First-principles data

[PBEsol ΔSCF on r2SCAN+rVV10 geometries] Si₀.₅Ge₀.₅(100) with all dimers as OH–Si–Ge–H, alternating in orientation along the row, Si atom (in Cl5Si2; bonded to 3 Cl and Si) of the adsorbed product of the step O-H* + Si2Cl6 → O-Si(SiCl3)Cl2* + HCl (SiCl3 = trichlorosilyl), coverage = 0.82/nm2 (remark: not checked against measurements; one random arrangement of the alloy; the product may have lower forms): Si 2p3/2 binding energy shift relative to Si bonded to 3 Cl and Si in gas-phase Si₂Cl₆ = -1.46 eV
[hybrid DFT (HSE06)] near-interfacial V_In defect with one H atom added, a-HfO₂ on a-In₂O₃, within non-crystalline In₂O₃, 0.8 Å from interface no. 1 (remark: one site in one model; the carrier is trapped on other atoms nearby; not checked against measurements): binding energy with respect to atomic H (positive = exothermic binding), q = 0 → 0 = 4.88 eV
[r2SCAN+rVV10] polar orthorhombic Hf₀.₅Zr₀.₅O₂ with Ce substituting for 6.25% of the cations, biaxially strained (+3%) (001) film, single Hf₁₅Zr₁₅Ce₂O₆₄ SQS, coherent polarization reversal by exchange of the polar and nonpolar spacer layers: mean anion displacement between the two polarization states, relative to the cations = 0.472 angstrom, average effective charge carried by an anion during switching = -1.80 e
[B3LYP-D4/C-PCM] transition state 2 for aqueous-phase rupture of the Si–Ge bond by H₂O with NH₃ assistance in a SiH₃-GeH₃ cluster representing SiGe, 3 further explicit waters, etchant at 1 mol/L, direct path with no adduct; at this point: H transfer: internuclear distance of the scissile Si–Ge bond to the leaving group = 4.175 angstrom, magnitude of the imaginary wavenumber = 1292 cm-1
[DFT-PBEsol] iron-doped zinc blende AlN, 4.17 at.% on the cation sublattice, zero stress, one Al₄₆Fe₂N₄₈ special quasirandom structure (SQS) (remark: not checked against measurements): lattice parameter a = 4.381 angstrom
[r2SCAN+rVV10] 3.6 I atoms nm⁻² on initially bare CoSi₂(111) ending in a Si-Co-Si trilayer, 1.10 nm² slab cell: mean net atomic charge (Bader) before modification, surface Co that gains 1 added I neighbours = -1.02 e, mean atoms-in-molecules (AIM) Bader charge after the modification for surface Co having 1 added I in its coordination shell = -0.86 e, mean interatomic distance, prior to modification, along the Co–Si back bonds that stay intact, for surface Co binding 1 added I = 2.287 angstrom, avg. Co-Si back bond length, modified surface, intact bonds, surface Co with 1 added I = 2.320 angstrom
[hybrid DFT (HSE06)] adjacent Re_Mo–O_Te complex in free-standing monolayer 2H-MoTe₂ (remark: the spin is unsure; may be a broken-symmetry spin state; such sites, shapes and spins missed their lab check): N_↑ − N_↓ (q = -1) = 0.0 Bohr magnetons
[DFT (r2SCAN)] clean Mo(110) + 4.8 N/nm², recoil ejection of MoN from the surface, outward kick normal to the surface on all of MoN including shared ligands, 10 Mo-Mo, 1 Mo-N, 2 N-Mo bonds to the surface, Mo 0.94 Å below the highest atom, A = 0.84 nm², T = 0 K (remark: this method missed its lab check on differences between elements' cohesive energies): frozen-geometry removal energy E_rem of neutral MoN = 11.34 eV
[r2SCAN+rVV10] orthorhombic (Pca2_1) ZrO₂(111) ferroelectric capacitor with Ru(0001) electrodes at zero bias, 6 cation planes thick, hcp Ru strained to fit the film, abrupt single-domain model, polarization counted from cubic fluorite, polarized from bottom to top, with one O vacancy just under cation plane 2 from the bottom (by its place in the cubic fluorite), on a site that is fourfold in the bulk, one per 46 Å², neutral cell, planes counted from the interface that the polarization points away from (remark: not checked against measurements; the defect may be spread over several sites): out-of-plane polar cation–anion displacement δz in cation plane 1 = -0.23 angstrom, out-of-plane polar cation–anion displacement δz in cation plane 2 = 0.03 angstrom, out-of-plane polar cation–anion displacement δz in cation plane 3 = 0.10 angstrom, out-of-plane polar cation–anion displacement δz in cation plane 4 = 0.14 angstrom, out-of-plane polar cation–anion displacement δz in cation plane 5 = 0.15 angstrom, out-of-plane polar cation–anion displacement δz in cation plane 6 = 0.20 angstrom
[r2SCAN on HSE06 geometries] wurtzite gallium(III) nitride, Fe at the Ga position next to Ge at the Ga position, charge +1, spin 5/2, about Cs symmetry, nucleus: Ga with 4 N at 1.95 Å, 3.19 Å from the atom with the most spin (remark: the isotropic part lacks core polarization; in a test radical the isotropic part was over 25% off the all-electron value): ⁶⁹Ga isotropic hyperfine coupling = 6.31 MHz, b(⁶⁹Ga) (axial hf term, A∥ = a + 2b) = 1.25 MHz
[DD-PBE0 on HSE06 geometries] zircon-type hafnium orthosilicate, Ti at the Hf position next to a Si vacancy, charge -1, spin 1/2, about C2v symmetry, nucleus: Ti with 6 O at 1.75 to 2.37 Å, part of the defect, 3.43 Å from the atom with the most spin (remark: not checked against measurements): quadrupole coupling constant eQV_zz/h for titanium-47 = -21.6 MHz
[binary-encounter-Bethe (BEB) theory on G0W0 levels//ωB97X-D3(BJ)] gaseous NbO(OH)3, name: trihydroxooxoniobium (remark: not checked against measurements): rate coefficient for ionization by electron impact (Maxwell–Boltzmann distribution, k_BT_e = 2 eV) = 1.5e-16 m³/s, rate coefficient for ionization by electron impact (Maxwell–Boltzmann distribution, k_BT_e = 3 eV) = 1.6e-15 m³/s, rate coefficient for ionization by electron impact (Maxwell–Boltzmann distribution, k_BT_e = 5 eV) = 1.2e-14 m³/s, rate coefficient for ionization by electron impact (Maxwell–Boltzmann distribution, k_BT_e = 10 eV) = 7.1e-14 m³/s
[HISS] bixbyite indium sesquioxide in Ia3̄, As at the O position, net magnetization 0 μB (q = +3), 1 μB (q = +2), metastable geometry for q = +3 (remark: it has rearranged away from the named sites; a lower electronic state was found; one charge is never the lowest (negative U); from an extrapolated curve; such values missed their lab check): ΔE_rel at q = +2, initial geometry q = +3 = 2.06 eV
[rev-vdW-DF2] detachment of acac from BH₂ in BH₂OC(CH₃)(CHC(CH₃)(O))* on Ir(100), with both fragments remaining adsorbed, acac: acetylacetonate (remark: this method missed its lab check; a bond is so stretched that an adsorbate may be little more than its pieces; a lower, chelated state may have been missed; the barrier may be far too high, as the path may not begin at the reactant's lowest pose; a reactant or product has no intact minimum; further bonds break past the saddle): intrinsic activation energy of the surface step, from the adsorbed reactant = 1.35 eV
[ωB97M-V/C-PCM//B3LYP-D4] SiF₃-CH₂F cluster (modelling a low-k film, as deposited or after a plasma) undergoing Si-C bond cleavage by OH⁻ in water, 1 M etchant, 3 more waters treated explicitly, associative channel (remark: this method missed its lab check): Gibbs energy of activation at 25 °C taken as the largest increase from the reactants or any preceding minimum = 128.6 kJ mol⁻¹, lg(k/s⁻¹) per bond from Eyring theory at 25 °C and c(etchant) = 1 mol/L = -9.7
[DD-PBE0 on HSE06 geometries] corundum (aluminium oxide), C at the O position next to a Cu interstitial, charge 0, spin 1/2, about C1 symmetry, nucleus: Cu with 1 C at 1.91 Å, 5 O at 2.04 to 2.10 Å and 2 Al at 2.21 to 2.23 Å, part of the defect and with the most spin (remark: transition-metal guests' couplings missed their lab check; much of the isotropic part may be the PAW potential's error; the orbital term is left out, and may be large): isotropic ⁶³Cu HFCC = 450 MHz
[RPBE//rev-vdW-DF2] atomic O on the (101̄5) facet of Ru precovered with 2.4 N,N′-dimethylacetamidinate ligands per square nanometre, 1.69 nm² cell, Me-amd: N,N'-dimethylacetamidinate (remark: the same calculation in rev-vdW-DF2 missed its lab check on clean surfaces; the clean surface's cell may differ in width): change in adsorption energy relative to the clean surface (positive = weaker binding) = 0.75 eV
[DD-PBE0 on HSE06 geometries] baddeleyite-type hafnium dioxide, Se at the O position, charge +1, spin 1/2, on the O site with 3 Hf at a mean 2.08 Å, about C1 symmetry, nucleus: Hf with 6 O at 2.04 to 2.27 Å and 1 Se at 2.52 Å, 2.52 Å from the atom with the most spin (remark: this charge is never the stable one; the isotropic part lacks core polarization): Hf-177 isotropic HFCC = 25.3 MHz, ¹⁷⁷Hf anisotropic hyperfine parameter b (A∥ = a + 2b) = 4.95 MHz
[r2SCAN-D4//ωB97X-D3(BJ)] reactant complex (RC) of the protolysis SiH₂I₂(g) + HN(CH₃)₂(g) → SiHI₂N(CH₃)₂(g) + H₂(g), calculated as a singlet (remark: not checked against measurements): enthalpy relative to the separated reactants at 298 K = -33.3 kJ mol⁻¹
[hybrid DFT (HSE06)] diamond (carbon), Al on a lattice site next to N on a lattice site, charge +1, spin 1/2, about Cs symmetry, nucleus: N with 3 C at 1.50 to 1.51 Å and 1 Al at 1.76 Å, part of the defect, 2.9 Å from the atom with the most spin (remark: probably depends on the cell's size): isotropic ¹⁴N hfcc = -1.10 MHz, axial part b of the ¹⁴N hyperfine interaction (A∥ = a_iso + 2b) = 0.29 MHz, quadrupolar coupling constant CQ for nitrogen-14 = -5.36 MHz, η = 0.01, Voronoi atomic spin population ρ = 0.003 electrons, l = 1 component of the spin population in the atom's PAW sphere = 0.002 electrons
[r2SCAN molecular dynamics] F/Si(100) at a coverage of 13.5 atoms/nm² (starting from the clean p(2×2) buckled-dimer surface), one impact of a neutral 25 eV Ar atom, incident along the normal, aimed at a point 0.1 Å from the highest atom, which is F, on a line that passes 0.10 Å from F 1.0 Å above the top and 1.01 Å from Si 0.2 Å below the top, slab at 0 K, depths below the host's highest atom, negative above it (remark: the slab is thin for this impact; one trajectory, not a mean): projectile depth position (t = 97.8 fs) = -0.49 angstrom, projectile depth position (t = 176.2 fs) = -0.56 angstrom, projectile depth position (t = 251.2 fs) = -1.74 angstrom, projectile depth position (t = 281.2 fs) = -2.33 angstrom, projectile depth position (t = 341.2 fs) = -3.54 angstrom
[rev-vdW-DF2 with HSE06 band edges] wurtzite ZnO in P63mc, Ce on Zn's site, with the pure elements as reservoirs (remark: not checked against measurements): defect formation energy E^f for a mid-gap Fermi level = -4.48 eV
[r2SCAN with HSE06 band edges] trigonal yttrium oxide fluoride, Fe at the Y position (remark: less sure for a partly filled d or f shell; a charge may not be stable; an unsure finite-size correction; the carriers may be the host's own; the host's gap may be too narrow; this method missed its lab check): (3-/2-) level relative to the valence band maximum = 6.38 eV, (3-/2-) level's depth below the conduction band minimum = 0.26 eV
[DFT (r2SCAN)] amorphous Ga-Zn oxide (Ga:Zn = 1:5), Zn atom (neighbours O at 1.91, 2.02 and 2.03 Å; H at 1.70 Å; nearest metal Zn at 2.79 Å; 1.7 Å from the defect) at an O vacancy holding two H (charge 0; as two H on metals; the missing O was bonded to 1 Ga and 3 Zn; nearest metals Ga at 1.8 Å, Zn at 2.0 Å, Zn at 2.7 Å, Zn at 2.8 Å and Zn at 3.1 Å) (remark: such values missed their lab check; a learned potential made the glass): ⁶⁷Zn NMR quadrupolar coupling parameter C_Q = 18.3 MHz, quadrupole asymmetry parameter η = 0.68
[DFT (r2SCAN)] interstitial H in amorphous Ga-Sn-Zn oxide (Ga:Sn:Zn = 1:2:4) (remark: a learned potential made the glass; not checked against measurements): std. dev. over sites of the lowest single-hop barrier for the proton to move to another O, charge +1 = 0.29 eV, site-to-site variation (standard deviation) of the lowest single-step migration energy, H moving among metals at charge -1 = 0.37 eV
[optB86b-vdW] a parallel bilayer of CdI2-type ZnCl2 on PtS2 in AbC CaB stacking, sites lettered from the bottom, anions in capitals, strained to a common lattice (remark: not checked against measurements): stacking energy relative to AbC AbC = 62.35 meV per unit cell, vertical distance between the nearest atomic planes of adjacent layers = 3.636 angstrom, potential step (top vacuum minus bottom vacuum) = 83.4 mV
[DFT (r2SCAN)] PtAl in P2₁3, isolated 3.1 nm thick (110) slab, 54-atomic-layer slab with two Al-terminated surfaces, each cleaved 0.65 Å above the underlying mixed Al–Pt layer (remark: not checked against measurements): excess energy with respect to bulk at 0 K = 0.112 eV per atom, excess energy per unit nominal surface area at 0 K = 1.92 J/m2
[HSE06 on r2SCAN+rVV10 geometries] wz-AlN:Li,Si with 8.33% Li and 16.7% Si as percentages of all cation sites, zero pressure, single Al₃₆Si₈Li₄N₄₈ SQS realization, uniform (no nucleation or domain walls) switching through the layered hexagonal structure (remark: not checked against measurements): energy barrier for polarization reversal = 255.6 meV per formula unit
[r2SCAN+rVV10] Ge(111), with one H on each top Ge atom, band of the symmetric Hf-N stretch of N bonded to two C and Hf (mixed with the rock of CH3 bonded to N; symmetric N-C stretch of CH3 bonded to N; one mode per cell) at the reacting site after the step Ge-H* + Hf(NMe2)4 → Ge-Hf(NMe2)3* + HNMe2, 1.2 nm² cell (remark: the product may have lower forms): ω_harm = 538 cm-1, harmonic freq. (deuterated, H → D) = 476 cm-1
[ωB97X-D3(BJ)] metathesis reaction HfH₃Cl + AlH₃ → HfH₄ + AlH₂Cl in the gas phase: r_Hf–H (new bond in product 1) = 1.85 angstrom, Mayer's bond order for the new hafnium-hydrogen bond in the first-listed product = 0.96, first product's Hirshfeld charge on hafnium = 0.76 e, newly formed Al–Cl bond distance in product 2 = 2.10 angstrom, Mayer bond order of the new Al-Cl bond in the second product = 1.18, q(Al) (Hirshfeld, second product) = 0.52 e
[rev-vdW-DF2//r2SCAN+rVV10] β-PbF2(111), reaction PbH* + F* → Pb vacancy + PbHF(g) at a top Pb atom (originally bonded to 7 F), 1.35 nm² cell (remark: not checked against measurements; may include a rearrangement of the surface; the vacancy's form may be peculiar to r2SCAN+rVV10): energy cost of releasing the etch product from the surface into the gas phase = 2.33 eV
[rev-vdW-DF2] PF₂O_ads on rhodium (100) (remark: this method missed its lab check): formation energy relative to H₂O(g), PH₃(g), HF(g) and H₂(g) = -3.16 eV